At the PBEsol on rescaled r2SCAN geometries level, O trapped at a vacancy of N in HfN (space group Fm-3m) (O coordination: 6 Hf, incl. E_f(V_N) vs. elemental N, O source: O2 gas) (remark: not checked against measurements) shows a dissolution energy neglecting zero-point vibrations of -0.92 eV and a ΔE_sol (with r2SCAN ZPE correction) of -0.90 eV.